DFT-r2SCAN gives orthorhombic La₃NbO₄S₃ [Pna2₁, orthorhombic] a minimum Nb–O interatomic distance of 1.91 Å, a minimum La–O interatomic distance of 2.38 Å, a minimum Nb–S interatomic distance of 2.63 Å and a minimum La–S interatomic distance of 2.88 Å.
DFT-r2SCAN predicts that orthorhombic SrZnAl₂ [Cmcm, orthorhombic] has a minimum Zn–Al interatomic distance of 2.58 Å and a minimum Sr–Zn interatomic distance of 3.34 Å.